With PBEsol+DMFT, we obtain for ordered Mn<sub>2</sub>HgSe<sub>0.5</sub>Te<sub>2.5</sub> [#8] (using the Cd<sub>4</sub>Hg<sub>2</sub>SeTe<sub>5</sub> cell parameters) a long-time d-shell moment in the paramagnet (maximum over sites) of 4.862 μ_B and a largest instantaneous d-shell magnetic moment of 4.876 μ_B. Calculations on CaV2In4 [I4/mmm] with PBEsol+DMFT (remark: not the ground state) yield a long-time d-shell moment in the paramagnet (maximum over sites) of 2.265 μ_B and a largest instantaneous d-shell magnetic moment of 2.832 μ_B. Calculations on VAu<sub>6</sub>Ni [#123] with PBEsol+DMFT yield a long-time d-shell moment in the paramagnet (maximum over sites) of 3.274 μ_B and a largest instantaneous d-shell magnetic moment of 3.444 μ_B. Calculations on LaCuO<sub>3</sub> [#221] (at 16 GPa) with PBEsol+DMFT yield a long-time d-shell moment in the paramagnet (maximum over sites) of 0.083 μ_B, a largest instantaneous d-shell magnetic moment of 0.945 μ_B and a mass enhancement m*/m of 1.282. Calculations on Co<sub>2</sub>S [#63] (at 6 GPa) with PBEsol+DMFT yield a long-time d-shell moment in the paramagnet (maximum over sites) of 0.280 μ_B, a largest instantaneous d-shell magnetic moment of 1.486 μ_B and a mass enhancement m*/m of 1.591. Calculations on Cr<sub>3</sub>AgO<sub>8</sub> [#12] with PBEsol+DMFT yield a long-time d-shell moment in the paramagnet (maximum over sites) of 2.741 μ_B and a largest instantaneous d-shell magnetic moment of 2.951 μ_B. With PBEsol+DMFT, we obtain for VMoS2Se2 [R3m] (-2.4% biaxial strain in the (0001) plane, other dimensions held) a long-time d-shell moment in the paramagnet (maximum over sites) of 0.453 μ_B, a largest instantaneous d-shell magnetic moment of 1.829 μ_B and a mass enhancement m*/m of 1.425. Calculations on Ti4CoCu [P4/mmm] (+0.5% biaxial strain in the (110) plane) with PBEsol+DMFT yield a long-time d-shell moment in the paramagnet (maximum over sites) of 0.306 μ_B, a largest instantaneous d-shell magnetic moment of 1.676 μ_B and a mass enhancement m*/m of 1.330. With PBEsol+DMFT, we obtain for SrNiSO<sub>6</sub> [#149] ((0001)-plane biaxial strain: -0.5%) a long-time d-shell moment in the paramagnet (maximum over sites) of 0.049 μ_B and a largest instantaneous d-shell magnetic moment of 1.170 μ_B. With PBEsol+DMFT, we obtain for Ti6W5Al [Immm] (+3% uniaxial strain along [100]) a long-time d-shell moment in the paramagnet (maximum over sites) of 0.117 μ_B, a largest instantaneous d-shell magnetic moment of 1.598 μ_B and a mass enhancement m*/m of 1.070. With PBEsol+DMFT, we obtain for VCuZn<sub>2</sub> [#123] (remark: not the ground state) a long-time d-shell moment in the paramagnet (maximum over sites) of 2.055 μ_B and a largest instantaneous d-shell magnetic moment of 2.755 μ_B. Calculations on MgFePd6 [P4/mmm] (-1% biaxial strain in the (001) plane) with PBEsol+DMFT yield a long-time d-shell moment in the paramagnet (maximum over sites) of 2.922 μ_B and a largest instantaneous d-shell magnetic moment of 3.043 μ_B. With PBEsol+DMFT, we obtain for MnTaSe<sub>3</sub> [#11] (at 4 GPa) a long-time d-shell moment in the paramagnet (maximum over sites) of 3.594 μ_B and a largest instantaneous d-shell magnetic moment of 3.760 μ_B. Calculations on cubic perovskite cesium manganese chloride ((001)-plane biaxial strain: +3%) with PBEsol+DMFT yield a long-time d-shell moment in the paramagnet (maximum over sites) of 4.857 μ_B and a largest instantaneous d-shell magnetic moment of 4.871 μ_B. Calculations on Ir<sub>3</sub>RuO<sub>8</sub> [#71] (under uniaxial strain of +3% in the [100] direction) with PBEsol+DMFT yield a long-time d-shell moment in the paramagnet (maximum over sites) of 0.324 μ_B, a largest instantaneous d-shell magnetic moment of 1.439 μ_B and a mass enhancement m*/m of 1.132. Calculations on IrPtCo<sub>6</sub>Si<sub>4</sub> [#6] with PBEsol+DMFT yield a long-time d-shell moment in the paramagnet (maximum over sites) of 0.367 μ_B, a largest instantaneous d-shell magnetic moment of 1.420 μ_B and a mass enhancement m*/m of 1.544. Calculations on InMnRh<sub>2</sub> [#123] with PBEsol+DMFT yield a long-time d-shell moment in the paramagnet (maximum over sites) of 3.988 μ_B and a largest instantaneous d-shell magnetic moment of 4.088 μ_B. Calculations on cubic perovskite SrNbO3 [Pm-3m] with PBEsol+DMFT yield a long-time d-shell moment in the paramagnet (maximum over sites) of 0.175 μ_B, a largest instantaneous d-shell magnetic moment of 1.493 μ_B and a mass enhancement m*/m of 1.218. With PBEsol+DMFT, we obtain for Sc3CoRh2Pt6 [C2/m] (-3.6% biaxial strain in the (001) plane) a long-time d-shell moment in the paramagnet (maximum over sites) of 1.379 μ_B, a largest instantaneous d-shell magnetic moment of 1.774 μ_B and a mass enhancement m*/m of 1.968. With PBEsol+DMFT, we obtain for YNi<sub>2</sub>P<sub>2</sub> [#70] a long-time d-shell moment in the paramagnet (maximum over sites) of 0.032 μ_B, a largest instantaneous d-shell magnetic moment of 0.978 μ_B and a mass enhancement m*/m of 1.119. With PBEsol+DMFT, we obtain for MoTlOCl4 [C2] (+3% uniaxial strain along [001]) a long-time d-shell moment in the paramagnet (maximum over sites) of 0.901 μ_B and a largest instantaneous d-shell magnetic moment of 1.717 μ_B. Calculations on Y6Fe4AgAu [I4/mmm] with PBEsol+DMFT yield a long-time d-shell moment in the paramagnet (maximum over sites) of 1.165 μ_B, a largest instantaneous d-shell magnetic moment of 2.026 μ_B and a mass enhancement m*/m of 2.146. With PBEsol+DMFT, we obtain for CaFeRhP<sub>2</sub> [#119] a long-time d-shell moment in the paramagnet (maximum over sites) of 0.414 μ_B, a largest instantaneous d-shell magnetic moment of 1.739 μ_B and a mass enhancement m*/m of 1.359. With PBEsol+DMFT, we obtain for WRhCoCu [F-43m] (on the lattice of NbRhCoCu) a long-time d-shell moment in the paramagnet (maximum over sites) of 0.553 μ_B, a largest instantaneous d-shell magnetic moment of 1.544 μ_B and a mass enhancement m*/m of 1.524. With PBEsol+DMFT, we obtain for CoPtAl<sub>6</sub> [#160] a long-time d-shell moment in the paramagnet (maximum over sites) of 0.595 μ_B, a largest instantaneous d-shell magnetic moment of 1.541 μ_B and a mass enhancement m*/m of 1.421. With PBEsol+DMFT, we obtain for Nb<sub>2</sub>NiAl<sub>3</sub> [#166] a long-time d-shell moment in the paramagnet (maximum over sites) of 0.134 μ_B, a largest instantaneous d-shell magnetic moment of 1.741 μ_B and a mass enhancement m*/m of 1.150. Calculations on B20-type manganese monogermanide (under uniaxial strain of -3% in the [001] direction) with PBEsol+DMFT yield a long-time d-shell moment in the paramagnet (maximum over sites) of 1.160 μ_B, a largest instantaneous d-shell magnetic moment of 2.232 μ_B and a mass enhancement m*/m of 2.531. Calculations on TiVMo<sub>2</sub>O<sub>6</sub> [#146] (under uniaxial strain of +2% in the [0001] direction, other dimensions fixed) with PBEsol+DMFT yield a long-time d-shell moment in the paramagnet (maximum over sites) of 1.553 μ_B and a largest instantaneous d-shell magnetic moment of 2.147 μ_B. With PBEsol+DMFT, we obtain for MgSrCaFeO<sub>6</sub> [#216] a long-time d-shell moment in the paramagnet (maximum over sites) of 2.654 μ_B and a largest instantaneous d-shell magnetic moment of 2.952 μ_B. Calculations on TiMnTe<sub>4</sub> [#164] ((0001)-plane biaxial strain: +1.5%) with PBEsol+DMFT yield a long-time d-shell moment in the paramagnet (maximum over sites) of 2.984 μ_B and a largest instantaneous d-shell magnetic moment of 3.236 μ_B. With PBEsol+DMFT, we obtain for V<sub>3</sub>RhGaTe<sub>8</sub> [#160] a long-time d-shell moment in the paramagnet (maximum over sites) of 0.970 μ_B, a largest instantaneous d-shell magnetic moment of 2.091 μ_B and a mass enhancement m*/m of 2.157. With PBEsol+DMFT, we obtain for FeCoPt<sub>5</sub> [#160] (under uniaxial strain of +1.5% in the [0001] direction) a long-time d-shell moment in the paramagnet (maximum over sites) of 2.704 μ_B and a largest instantaneous d-shell magnetic moment of 2.902 μ_B.